Simulation summary

Crystal  Case  Method  Remark  Result
CH3O* on Al-terminated γ-TiAl(110)  cell cross-section 1.37 nm^2  rev-vdW-DF2  not checked against measurements  integral formation energy per adsorbate at 0.7 nm⁻² coverage, vs. CH4(g), H2O(g) and H2(g) -0.22 eV; integral formation energy per adsorbate at 2.9 nm⁻² coverage, vs. CH4(g), H2O(g) and H2(g) -0.32 eV; integral formation energy per adsorbate at 4.4 nm⁻² coverage, vs. CH4(g), H2O(g) and H2(g) -0.30 eV; integral formation energy per adsorbate at 8.8 nm⁻² coverage, vs. CH4(g), H2O(g) and H2(g) -0.14 eV
adlayer of NiCp on Ni/Si-terminated NiSi(111)  cell cross-section 1.54 nm^2  r²SCAN+rVV10//rev-vdW-DF2  not checked against measurements  average formation energy per adsorbate at a coverage of 0.6 nm⁻², relative to bulk Ni and gas-phase CH4 and H2 4.59 eV; average formation energy per adsorbate at a coverage of 1.3 nm⁻², relative to bulk Ni and gas-phase CH4 and H2 4.63 eV; average formation energy per adsorbate at a coverage of 1.9 nm⁻², relative to bulk Ni and gas-phase CH4 and H2 4.66 eV; average formation energy per adsorbate at a coverage of 2.6 nm⁻², relative to bulk Ni and gas-phase CH4 and H2 4.69 eV; average formation energy per adsorbate at a coverage of 3.2 nm⁻², relative to bulk Ni and gas-phase CH4 and H2 4.99 eV; average formation energy per adsorbate at a coverage of 3.9 nm⁻², relative to bulk Ni and gas-phase CH4 and H2 5.24 eV
an adlayer of CH on Si-terminated TaSi2(10-12)  1.53 nm² cell  optB88-vdW//rev-vdW-DF2  not checked against measurements  mean reaction energy per adsorbate for forming the adlayer from CH4(g) and H2(g), at 0.7 nm⁻² 0.69 eV; mean reaction energy per adsorbate for forming the adlayer from CH4(g) and H2(g), at 2.0 nm⁻² 0.69 eV; mean reaction energy per adsorbate for forming the adlayer from CH4(g) and H2(g), at 3.9 nm⁻² 0.83 eV; mean reaction energy per adsorbate for forming the adlayer from CH4(g) and H2(g), at 5.9 nm⁻² 0.98 eV
an adlayer of IrCp on Ir(211)  1.09 nm² cell  r²SCAN+rVV10//rev-vdW-DF2  not checked against measurements; a forced packing, past saturation  average formation energy per adsorbate at a coverage of 5.5 nm⁻², relative to bulk Ir and gas-phase CH4 and H2 6.66 eV
surface-bound BH on the (0001) facet of ruthenium  cell cross-section 1.02 nm^2  r²SCAN+rVV10//rev-vdW-DF2  -  mean reaction energy per adsorbate for forming the adlayer from BH3(g) and H2(g), at 21.6 nm⁻² -1.61 eV; mean reaction energy per adsorbate for forming the adlayer from BH3(g) and H2(g), at 23.6 nm⁻² -1.51 eV
F/NiAl(110) adlayer system with atomic F on the mixed Al/Ni termination  cell cross-section 0.94 nm^2  r²SCAN+rVV10//rev-vdW-DF2  not checked against measurements; the surface itself rearranges; at best metastable in rev-vdW-DF2; may be far too high, as forms that rebuild the surface were set aside  average formation energy per adsorbate with respect to F2 gas, 16.0 adsorbates/nm² -4.01 eV
an adlayer of SiH3 on Ru/Si-terminated CsCl-type RuSi(110)  0.97 nm² cell  rev-vdW-DF2  not checked against measurements  mean reaction energy per adsorbate for forming the adlayer from SiH4(g) and H2(g), at 1.0 nm⁻² -1.34 eV; mean reaction energy per adsorbate for forming the adlayer from SiH4(g) and H2(g), at 2.1 nm⁻² -1.33 eV; mean reaction energy per adsorbate for forming the adlayer from SiH4(g) and H2(g), at 3.1 nm⁻² -1.32 eV; mean reaction energy per adsorbate for forming the adlayer from SiH4(g) and H2(g), at 4.1 nm⁻² -1.33 eV; mean reaction energy per adsorbate for forming the adlayer from SiH4(g) and H2(g), at 5.1 nm⁻² -1.17 eV; mean reaction energy per adsorbate for forming the adlayer from SiH4(g) and H2(g), at 6.2 nm⁻² -1.07 eV
adlayer of OH on the Al-terminated (110) surface of Al3Ti  cell cross-section 1.4 nm^2  rev-vdW-DF2  not checked against measurements; lies above a mixture of thinner and denser layers in rev-vdW-DF2  mean reaction energy per adsorbate for forming the adlayer from H2O(g) and H2(g), at 2.1 nm⁻² -1.32 eV; mean reaction energy per adsorbate for forming the adlayer from H2O(g) and H2(g), at 4.3 nm⁻² -1.32 eV
Si-terminated RhSi(011) surface (MnP type, axes b < a < c) with adsorbed Rh atoms  cell cross-section 1.58 nm^2  r²SCAN+rVV10//rev-vdW-DF2  not checked against measurements; the surface itself rearranges  average formation energy per adsorbate at a coverage of 12.6 nm⁻², relative to bulk Rh 0.34 eV; average formation energy per adsorbate at a coverage of 17.7 nm⁻², relative to bulk Rh 0.33 eV; average formation energy per adsorbate at a coverage of 20.2 nm⁻², relative to bulk Rh 0.34 eV
an adlayer of Cp on Pt(111)  1.69 nm² cell  r²SCAN+rVV10//rev-vdW-DF2  not checked against measurements  mean reaction energy per adsorbate for forming the adlayer from CH4(g) and H2(g), at 0.6 nm⁻² 4.23 eV; mean reaction energy per adsorbate for forming the adlayer from CH4(g) and H2(g), at 1.2 nm⁻² 4.34 eV; mean reaction energy per adsorbate for forming the adlayer from CH4(g) and H2(g), at 1.8 nm⁻² 4.45 eV; mean reaction energy per adsorbate for forming the adlayer from CH4(g) and H2(g), at 2.4 nm⁻² 4.59 eV; mean reaction energy per adsorbate for forming the adlayer from CH4(g) and H2(g), at 3.0 nm⁻² 4.96 eV; mean reaction energy per adsorbate for forming the adlayer from CH4(g) and H2(g), at 4.1 nm⁻² 5.54 eV
surface-bound BH on the (0001) facet of cobalt  cell cross-section 0.85 nm^2  optB88-vdW//rev-vdW-DF2  not checked against measurements  mean reaction energy per adsorbate for forming the adlayer from BH3(g) and H2(g), at 1.2 nm⁻² -1.16 eV; mean reaction energy per adsorbate for forming the adlayer from BH3(g) and H2(g), at 4.7 nm⁻² -1.38 eV; mean reaction energy per adsorbate for forming the adlayer from BH3(g) and H2(g), at 7.1 nm⁻² -1.40 eV; mean reaction energy per adsorbate for forming the adlayer from BH3(g) and H2(g), at 11.8 nm⁻² -1.35 eV; mean reaction energy per adsorbate for forming the adlayer from BH3(g) and H2(g), at 14.1 nm⁻² -1.35 eV; mean reaction energy per adsorbate for forming the adlayer from BH3(g) and H2(g), at 18.8 nm⁻² -1.30 eV
overlayer of NH2 on Si-terminated C49-TiSi2(021) (a < c < b setting)  cell cross-section 1.36 nm^2  optB88-vdW//rev-vdW-DF2  not checked against measurements; the surface itself rearranges; may be far too high, as forms that rebuild the surface were set aside  mean reaction energy per adsorbate for forming the adlayer from NH3(g) and H2(g), at 16.2 nm⁻² -0.26 eV
IrSi(011) (axes b < a < c), Si-terminated, with an atomic N adlayer  cell cross-section 1.57 nm^2  r²SCAN+rVV10//rev-vdW-DF2  not checked against measurements; the surface itself rearranges; the thin slab's top layer has slid  average formation energy per adsorbate with respect to N2 gas, 10.8 adsorbates/nm² 0.57 eV
adlayer of CH3C on the Si-terminated (111) surface of CoSi2  cell cross-section 1.12 nm^2  rev-vdW-DF2  not checked against measurements; the surface itself rearranges  mean reaction energy per adsorbate for forming the adlayer from CH4(g) and H2(g), at 3.6 nm⁻² 2.31 eV; mean reaction energy per adsorbate for forming the adlayer from CH4(g) and H2(g), at 5.4 nm⁻² 2.30 eV; mean reaction energy per adsorbate for forming the adlayer from CH4(g) and H2(g), at 6.3 nm⁻² 2.29 eV; mean reaction energy per adsorbate for forming the adlayer from CH4(g) and H2(g), at 7.2 nm⁻² 2.33 eV; mean reaction energy per adsorbate for forming the adlayer from CH4(g) and H2(g), at 8.1 nm⁻² 2.33 eV
surface-bound (CH3)3CN on the Si-terminated (112) plane of tetragonal-phase WSi2  cell cross-section 1.66 nm^2  r²SCAN+rVV10//rev-vdW-DF2  not checked against measurements  integral formation energy per adsorbate at 0.6 nm⁻² coverage, vs. CH4(g), NH3(g) and H2(g) 1.99 eV; integral formation energy per adsorbate at 1.2 nm⁻² coverage, vs. CH4(g), NH3(g) and H2(g) 2.04 eV; integral formation energy per adsorbate at 1.8 nm⁻² coverage, vs. CH4(g), NH3(g) and H2(g) 2.09 eV; integral formation energy per adsorbate at 2.4 nm⁻² coverage, vs. CH4(g), NH3(g) and H2(g) 2.12 eV; integral formation energy per adsorbate at 4.2 nm⁻² coverage, vs. CH4(g), NH3(g) and H2(g) 2.90 eV
an adlayer of (CH3)3CN on Si-terminated hexagonal MoSi2(10-11)  1.78 nm² cell  RPBE//rev-vdW-DF2  not checked against measurements; the surface itself rearranges; at best metastable in rev-vdW-DF2; may be far too high, as forms that rebuild the surface were set aside  integral formation energy per adsorbate at 5.1 nm⁻² coverage, vs. CH4(g), NH3(g) and H2(g) 5.69 eV
adsorption layer of CH3C on the (10-11) facet of epsilon-phase TaN with nitrogen termination  cell cross-section 1.12 nm^2  optB88-vdW//rev-vdW-DF2  not checked against measurements; the surface itself rearranges; lies above a mixture of thinner and denser layers in rev-vdW-DF2  mean reaction energy per adsorbate for forming the adlayer from CH4(g) and H2(g), at 8.0 nm⁻² 2.03 eV
N,N'-dimethylacetamidinate (Me-amd) adlayer on Al/Co-terminated CoAl(110)  1.6 nm² cell, Me-amd: N,N'-dimethylacetamidinate  rev-vdW-DF2  not checked against measurements; the program warned about an electronic state  integral formation energy per adsorbate at 1.3 nm⁻² coverage, vs. CH4(g), NH3(g) and H2(g) 2.81 eV
an adlayer of Cp on Si-terminated NbSi2(10-12)  1.53 nm² cell  RPBE//rev-vdW-DF2  not checked against measurements; the surface itself rearranges  mean reaction energy per adsorbate for forming the adlayer from CH4(g) and H2(g), at 5.2 nm⁻² 7.61 eV; mean reaction energy per adsorbate for forming the adlayer from CH4(g) and H2(g), at 5.9 nm⁻² 7.90 eV
surface-bound SiF on the (321) facet of molybdenum  cell cross-section 1.11 nm^2  r²SCAN+rVV10//rev-vdW-DF2  -  integral formation energy per adsorbate at 11.7 nm⁻² coverage, vs. HF(g), SiH4(g) and H2(g) -2.60 eV
δ-Ni2Si(100) slab (cell axes b < a < c) with Ni termination and a CHC adsorbate layer  cell cross-section 1.05 nm^2  RPBE//rev-vdW-DF2  not checked against measurements  mean reaction energy per adsorbate for forming the adlayer from CH4(g) and H2(g), at 1.0 nm⁻² 3.79 eV; mean reaction energy per adsorbate for forming the adlayer from CH4(g) and H2(g), at 1.9 nm⁻² 3.87 eV; mean reaction energy per adsorbate for forming the adlayer from CH4(g) and H2(g), at 2.9 nm⁻² 3.86 eV; mean reaction energy per adsorbate for forming the adlayer from CH4(g) and H2(g), at 3.8 nm⁻² 3.90 eV; mean reaction energy per adsorbate for forming the adlayer from CH4(g) and H2(g), at 4.8 nm⁻² 4.04 eV; mean reaction energy per adsorbate for forming the adlayer from CH4(g) and H2(g), at 5.7 nm⁻² 4.12 eV
Al(CH3) on RhAl(110) with mixed Al/Rh termination  cell cross-section 1.01 nm^2  rev-vdW-DF2  not checked against measurements  average formation energy per adsorbate at a coverage of 8.9 nm⁻², relative to bulk Al and gas-phase CH4 and H2 -0.41 eV
an adlayer of atomic B on Ni(111)  0.85 nm² cell  optB88-vdW//rev-vdW-DF2  not checked against measurements; lies above a mixture of thinner and denser layers in rev-vdW-DF2  mean reaction energy per adsorbate for forming the adlayer from BH3(g) and H2(g), at 16.5 nm⁻² -0.95 eV; mean reaction energy per adsorbate for forming the adlayer from BH3(g) and H2(g), at 18.9 nm⁻² -0.99 eV
adsorbed layer of oxygen atoms on the Si termination of HfSi(210) (lattice constants a > c > b)  cell cross-section 1.07 nm^2  RPBE//rev-vdW-DF2  not checked against measurements  average formation energy per adsorbate with respect to O2 gas, 13.1 adsorbates/nm² -3.45 eV; average formation energy per adsorbate with respect to O2 gas, 15.0 adsorbates/nm² -3.40 eV
layer of CH3O adsorbed on the scandium/silicon-terminated (010) facet of ScSi (indexed with c < a < b)  cell cross-section 1.16 nm^2  optB88-vdW//rev-vdW-DF2  not checked against measurements  integral formation energy per adsorbate at 0.9 nm⁻² coverage, vs. CH4(g), H2O(g) and H2(g) -0.84 eV; integral formation energy per adsorbate at 2.6 nm⁻² coverage, vs. CH4(g), H2O(g) and H2(g) -0.86 eV
atomic nitrogen adsorbed as a layer on Si-terminated NiSi2(111)  cell cross-section 1.15 nm^2  RPBE//rev-vdW-DF2  not checked against measurements  average formation energy per adsorbate with respect to N2 gas, 0.9 adsorbates/nm² 0.87 eV
acetylacetonate adlayer on the Al/Ir-terminated IrAl(110) slab  1.79 nm² cell, acac: acetylacetonate  RPBE//rev-vdW-DF2  not checked against measurements  integral formation energy per adsorbate at 3.9 nm⁻² coverage, vs. CH4(g), H2O(g) and H2(g) 7.13 eV; integral formation energy per adsorbate at 4.5 nm⁻² coverage, vs. CH4(g), H2O(g) and H2(g) 7.46 eV
an adlayer of atomic Zr on Si-terminated ZrSi2(021) (axes c < a < b)  0.92 nm² cell  RPBE//rev-vdW-DF2  not checked against measurements; may include the slab's own magnetism  average formation energy per adsorbate at a coverage of 9.8 nm⁻², relative to bulk Zr -0.30 eV
atomic Co overlayer on CoSi(100) with both Co and Si exposed  cell cross-section 1.17 nm^2  RPBE//rev-vdW-DF2  not checked against measurements; the surface itself rearranges; lies above a mixture of thinner and denser layers in rev-vdW-DF2; may include the slab's own magnetism  average formation energy per adsorbate at a coverage of 7.7 nm⁻², relative to bulk Co 0.62 eV; average formation energy per adsorbate at a coverage of 10.2 nm⁻², relative to bulk Co 0.59 eV
adlayer of acac on Al-terminated RuAl(100)  1.61 nm² cell, acac: acetylacetonate  r²SCAN+rVV10//rev-vdW-DF2  not checked against measurements; a forced packing, past saturation  integral formation energy per adsorbate at 5.6 nm⁻² coverage, vs. CH4(g), H2O(g) and H2(g) 5.12 eV
layer of SiH adsorbed on the silicon-terminated (210) face of TiSi (indexed with b < c < a)  cell cross-section 0.97 nm^2  r²SCAN+rVV10//rev-vdW-DF2  not checked against measurements  mean reaction energy per adsorbate for forming the adlayer from SiH4(g) and H2(g), at 1.0 nm⁻² -0.03 eV; mean reaction energy per adsorbate for forming the adlayer from SiH4(g) and H2(g), at 4.1 nm⁻² -0.43 eV; mean reaction energy per adsorbate for forming the adlayer from SiH4(g) and H2(g), at 6.2 nm⁻² -0.42 eV; mean reaction energy per adsorbate for forming the adlayer from SiH4(g) and H2(g), at 8.2 nm⁻² -0.41 eV; mean reaction energy per adsorbate for forming the adlayer from SiH4(g) and H2(g), at 10.3 nm⁻² -0.39 eV; mean reaction energy per adsorbate for forming the adlayer from SiH4(g) and H2(g), at 12.3 nm⁻² -0.34 eV
an adlayer of CH3C on N/Ti-terminated TiN(100)  1.07 nm² cell  rev-vdW-DF2  not checked against measurements  mean reaction energy per adsorbate for forming the adlayer from CH4(g) and H2(g), at 7.5 nm⁻² 3.08 eV; mean reaction energy per adsorbate for forming the adlayer from CH4(g) and H2(g), at 8.4 nm⁻² 3.18 eV; mean reaction energy per adsorbate for forming the adlayer from CH4(g) and H2(g), at 9.3 nm⁻² 3.30 eV; mean reaction energy per adsorbate for forming the adlayer from CH4(g) and H2(g), at 11.2 nm⁻² 3.52 eV